Calculated properties

At the HSE06 level, LiZnSb (F-43m) shows a net magnetic moment μ of 0.00 μ_B/atom.